DFT results

Formula  Space group  System  Method  Remark  net μ$_{spin}$ per cell [μ_B]  Highest spin magnetic moment among all atomic sites [μ_B]
tetragonal ordered In$_{0.125}$Ga$_{0.875}$P  I-4m2, no. 119  Ge$_{\mathrm{P}}$ defect (next to 4 Ga), site fraction 1/16  r2SCAN+D3(BJ)-ATM  doubtful  0.130  0.023
rhombohedral Ba$_{3}$FeO$_{4}$  R-3c, no. 167  v$_{\mathrm{O}}^{0}$ defect (next to 1 Fe), 32 atoms per supercell  DFT-PBEsol  -  14  2.986
monoclinic YBiO$_{3}$  C2/c, no. 15  Ge$_{\mathrm{Bi}}$ defect, site fraction 1/8  optPBE-vdW  -  1  0.306
NaFeSe2O8  C2/m  -  LDA+U  -  15  4.186